When the (1 1 -2) yavapaiite-type BaHf(PO4)2 surface (O termination above O, O and PO, from the bulk band edges) is calculated with r2SCAN, the electron affinity χ is 2.3 eV.
When a Sm-on-Zr substitution in monoclinic ZrO2 (in the growth limit that most favours this defect) is calculated with r²SCAN with HSE06 band edges (remark: further charges may be stable), the defect formation energy at the valence band maximum (q = -1) is 2.98 eV.
When the (1 0 0) α-TeO2 surface (P41212) (Te termination above O, from the bulk band edges) is calculated with r2SCAN, the valence band maximum below the vacuum level is 6.0 eV.
We ran HSE06 on a Ba-on-Bi antisite in Ba2BiSbO6 (C2/m) and found that its acceptor ionization energy (0/-1) is 0.01 eV and its (0/-1) defect level below the bottom of the conduction band is 2.80 eV.
We ran HSE06 on migration of the Ga interstitial in zinc-blende AlAs (singly positive) and found that its migration energy Em for 3D transport is 1.36 eV.
When the (11-20) KAsF6 surface (R-3m) (2 F termination above KAsF2, from the bulk band edges) is calculated with HSE06, the electron affinity χ is 3.3 eV.
We ran r²SCAN+rVV10 with HSE06 band edges on a Br interstitial in Cs3Bi2Br9 (P-3m1) and found that its acceptor ionization energy (0/-1) is 1.29 eV and its (0/-1) defect level below the bottom of the conduction band is 1.84 eV.
We ran HSE06 on a Sm-on-Ca substitution in Ca2Ge (Pnma) (4c site (0.15, 0.25, 0.58)) (remark: 4f levels left out) and found that its (+1/0) defect level above the top of the valence band is 0.74 eV and its donor ionization energy (+1/0) is 0.00 eV.
When the (10-10) surface of Sr5(PO4)3F (P63/m) (ending in Sr over O, from the bulk band edges) is calculated with r2SCAN, the valence band maximum below the vacuum level is 6.0 eV.
We ran HSE06 on a H vacancy in tetragonal NaBH4 (P42/nmc) and found that its (+1/0) defect level above the top of the valence band is 4.21 eV, its donor ionization energy (+1/0) is 3.41 eV and its acceptor ionization energy (0/-1) is 5.34 eV.
When the (1 0 0) facet of SnVO(PO4) (P-1) (O termination above Sn, from the bulk band edges) is calculated with r²SCAN+U, the valence band maximum below the vacuum level is 4.8 eV.
We ran r2SCAN on a self-trapped electron polaron in TlCd(NO2)3 (R3) and found that its self-trapping energy EST is 1.03 eV, its level depth from the CBM (E_CBM − E) is 2.25 eV, its lattice deformation energy is 1.22 eV and its hopping activation energy Ea is 0.37 eV.
When the Cl–vacancy pair moving on the Te sublattice in zinc-blende CdTe (singly positive) is calculated with HSE06 (remark: The lowest form's or the saddle's largest moves, in the smaller cell and then in HSE06, add up to over 0.8 Å, so HSE06's value is less sure), the migration barrier for 3D percolation is 1.68 eV.
We ran r²SCAN+rVV10 on Ba2Cu2Ga (R-3m) and found that its net magnetization is 0.031 T and its spin polarization P at the Fermi energy is -6 %.
When a neutral Ni vacancy in MoNiP8 (P-31c) (Ni-rich) is calculated with r2SCAN, the formation energy without structural relaxation is 4.06 eV and the Δμ_tot is 0.0 μ_B.
We ran DD-RSH-CAM on a N-on-S substitution in Mg2HgZnS4 (I-42m) and found that its (+3/+2) defect level above the top of the valence band is 0.11 eV, its (+3/+2) defect level below the bottom of the conduction band is 3.41 eV, its (+2/+1) defect level above the top of the valence band is 0.91 eV, its (+2/+1) defect level below the bottom of the conduction band is 2.61 eV, its (+1/-1) defect level above the top of the valence band is 1.53 eV and its (+1/-1) defect level below the bottom of the conduction band is 1.99 eV.
We ran r2SCAN on the (0001) YbRu3B2 surface (P6/mmm) (half a layer of YbB2 termination above 3 Ru) and found that its γ_surf is 2.7 J/m2.
We ran r2SCAN on the (110) surface of CuSO4 (Pnma) (ending in O over 2 O, from the bulk band edges) and found that its electron affinity χ is 6.7 eV.
We ran r2SCAN on the (111) surface of Ca2BiPtO6 (P21/c) (ending in O over 3 O) and found that its γ_surf is 0.9 J/m2.
We ran r²SCAN+rVV10 with HSE06 band edges on F on Te's site in SiAsTe3 (R-3) (in the growth that favours it most) (remark: further charges may be stable) and found that its defect formation energy at mid-gap is 1.28 eV.
When P migration by the vacancy mechanism in GaN (P63mc) (wurtzite, on N's site, paired with a vacancy of N, charge +1) is calculated with HSE06, the migration barrier for 3D percolation is 4.54 eV and the highest transition-state energy among solute hops is 3.78 eV.
We ran r2SCAN on a random alloy of Gd1.25Y0.75WO6 (P212121) and found that its mean magnitude of ms(Gd) inside atomic spheres is 6.86 μ_B.
We ran PBE0 on C on O's site next to Ti on In's site in bixbyite In2O3 (Ia-3) (remark: the host may rearrange around C_O–Ti_In(+5); C_O–Ti_In(+5) may not be converged; the host may rearrange around C_O(+4)) and found that its pair binding energy for (C_O–Ti_In)⁺⁵ from C_O⁺⁴ + Ti_In⁺¹ (energy released on pairing) is -0.65 eV.
We ran r²SCAN+rVV10 on Mn2Te2S (R-3m) and found that its net magnetic moment of the monolayer is 8.06 μB per formula unit, its monolayer thickness excluding van der Waals radii is 6.36 Å, its layer strain upon isolation from the bulk is -0.4 %, its interlayer d-spacing of the bulk is 9.78 Å and its d_min (interlayer, atom to atom) is 4.06 Å.